compound  space group  case  functional  remark  result
baddeleyite-type HfO₂  -  pair made of a Sr substitutional on Hf and an interstitial Li atom (Sr_Hf–Liᵢ), total magnetization (μB): 1 for q = +2, 0 for q = +1  hybrid DFT (HSE06)  -  mass-weighted displacement ΔQ between the charge states (+2/+1) 3.34 amu^½ Å; largest displacement of an atom between the charge states (+2/+1) 0.30 Å
α-quartz SiO2  P3221  S on O's site next to interstitial Li, net spin 1 μB at charge 0 and 0 μB at charge -1  DFT (r2SCAN)  one charge is never the lowest (negative U)  mass-weighted displacement ΔQ between the charge states (0/-1) 5.61 amu^½ Å; largest displacement of an atom between the charge states (0/-1) 0.44 Å